Calculated properties

Q: What does r²SCAN+rVV10 give for Ba<sub>2</sub>TeSe<sub>5</sub> [Cm, No. 8]?
A: The elastic tensor component C<sub>46</sub> is -11.2 GPa.

Task: estimate the r²SCAN+rVV10 shifted to the HSE06 gap result for WMoS<sub>4</sub> [P-3m1, No. 164].
Answer: ordinary index n<sub>o</sub> at 589 nm (E ⊥ c) 4.67 and n (E ∥ c, λ = 589 nm) 3.07

Task: estimate the r²SCAN result for AuInS2 [P2/c].
Answer: formation energy from the elements -0.50 eV per atom

Task: estimate the r²SCAN result for MgGaAl<sub>3</sub> [P2<sub>1</sub>/m, No. 11].
Answer: Im ε<sub>inter</sub> at ħω = 0.5 eV 168, Im ε<sub>inter</sub> at ħω = 0.75 eV 120, Im ε<sub>inter</sub> at ħω = 1 eV 88, Im ε<sub>inter</sub> at ħω = 1.25 eV 62, Im ε<sub>inter</sub> at ħω = 1.5 eV 52 and Im ε<sub>inter</sub> at ħω = 2 eV 35

Task: estimate the r²SCAN shifted to the HSE06 gap result for Ag<sub>3</sub>GeF<sub>9</sub> [C2/c, No. 15].
Answer: n<sub>∞</sub> 2.70, clamped-ion dielectric permittivity ε(∞) 7.27, index of refraction n for 589 nm light 1.30, Δn(λ → ∞) 1.692, Δn(589 nm) 1.333 and absorption threshold for vertical transitions at α = 1 μm⁻¹ 1.08 eV

Task: estimate the r²SCAN result for YMgCuAg [F-43m, No. 216].
Answer: L* 78, CIELAB a* 11, CIELAB yellow-blue coordinate b* 24 and C* 27

Q: What does r²SCAN give for ScFeZn11 [C2/m]?
A: The electric field gradient V<sub>zz</sub> at Sc is -1.51 ×10²¹ V/m², the EFG asymmetry (Sc) is 0.57, the absolute value of the nuclear quadrupole coupling constant of scandium is 8.06 MHz, the highest-frequency Sc NQR line is 1.67 MHz, the electric field gradient V<sub>zz</sub> at Fe is -3.24 ×10²¹ V/m² and the EFG asymmetry (Fe) is 0.20.

Task: estimate the r²SCAN result for Y<sub>3</sub>Ru<sub>2</sub>Ga<sub>4</sub> [C2/m, No. 12].
Answer: mean net atomic charge of Y from Bader analysis 1.64 e, mean net atomic charge of Ru from Bader analysis -1.46 e and mean net atomic charge of Ga from Bader analysis -0.50 e

Task: estimate the r²SCAN+rVV10 result for C16H14O4S [P-1].
Answer: number of electrons in occupied 3p states per S atom 3.7 and mean energy of the filled sulfur 3p states measured from the valence band edge -3.36 eV

Task: estimate the r²SCAN result for La<sub>3</sub>Ag<sub>4</sub>P<sub>4</sub>O<sub>2</sub> [I4/mmm, No. 139].
Answer: Im ε<sub>inter</sub> at ħω = 0.5 eV 17, Im ε<sub>inter</sub> at ħω = 0.75 eV 15, Im ε<sub>inter</sub> at ħω = 1 eV 9.7, Im ε<sub>inter</sub> at ħω = 1.25 eV 2.5, Im ε<sub>inter</sub> at ħω = 1.5 eV 1.3 and Im ε<sub>inter</sub> at ħω = 2 eV 8.2

Q: What does r²SCAN+U give for La<sub>3</sub>CoGa<sub>2</sub>O<sub>9</sub> [P-3m1, No. 164]?
A: The formation energy from the elements is -2.86 eV per atom.

Task: estimate the r²SCAN result for LiAlGeS<sub>4</sub> [I-4, No. 82].
Answer: shortest Ge–S distance 2.23 angstrom, shortest Al–S distance 2.26 angstrom and shortest Li–S distance 2.47 angstrom